Computed values

At the ωB97M-V//ωB97X-D3(BJ) level, the gas-phase reaction WO(OH)₂F₂ + H₂O → WO(OH)₃F + HF (remark: this method missed its lab check on transition metals' reaction enthalpies) shows a Δ_rH(298 K) of 28.0 kJ/mol, a ΔG_rxn (100 °C, 1 bar) of 33.4 kJ/mol, a ΔG_rxn (200 °C, 1 bar) of 34.6 kJ/mol, a ΔG_rxn (300 °C, 1 bar) of 35.7 kJ/mol and a ΔG_rxn (400 °C, 1 bar) of 36.6 kJ/mol.
At the rev-vdW-DF2 level, CH₃NH₂* → CH₂NH₂* + H* on Si/Ti-terminated Ti₅Si₃(0001) (remark: this method missed its lab check; the program warned about an electronic state) shows an energy barrier for the surface reaction from the adsorbed initial state of 0.54 eV and a TS energy vs. gas-phase reactant of -0.89 eV.